According to r2SCAN, the (100) surface of Pt2Al3Si (Pmma) has a surface formation energy of 1.5 J/m2.
At the r2SCAN+rVV10 level, VSbP (I4/mmm) shows an atomic volume of 19 Å³ per atom.
At the HSE06 level, CuCaSeF (P4/nmm) shows a computed E$_{gap}$ of 2.5 eV.
At the r2SCAN+rVV10 level, Cu$_{5}$TeS$_{4}$ (P$\bar{3}$m1) shows an atomic volume of 18 Å³ per atom.
According to r2SCAN, the gallium silicide GaSi$_{2}$ (P$\bar{1}$) has a theoretical density of 3.49 g/cm^3, an energy relative to the most stable decomposition products of 26 meV atom⁻¹, an E$_{coh}$ of 4.03 eV per atom and a density of states at the Fermi energy of 0.07 per eV per atom.
At the r2SCAN+rVV10 level, GeRu$_{2}$O$_{7}$ (C2/c) shows a formation energy of -1.3 eV per atom.
According to r2SCAN, GaGeSi$_{2}$N$_{5}$ (Cm) has a magnetic moment of 0.0 μ_B/atom.
At the r2SCAN level, the (001) intermetallic MnPd$_{2}$ surface (P4/mmm) shows a surface formation energy of 1.6 J/m2.
According to r2SCAN, Mn$_{3}$Ti$_{3}$Si$_{2}$As (P$\bar{6}$2m) has an atomic volume of 15 Å³ per atom.
At the r2SCAN+rVV10 level, the nickel zirconium selenide NiZrSe$_{5}$ (Cmcm) shows a magnetic moment of 0.0 μ_B/atom.
At the r2SCAN+rVV10 level, Nb5Te8 (P2/m) shows a formation energy of -0.5 eV per atom.
According to r2SCAN, the strontium lanthanum nickel nitride SrLa$_{4}$Ni$_{2}$N$_{5}$ (I4/mmm) has an atomic volume of 18 Å³ per atom.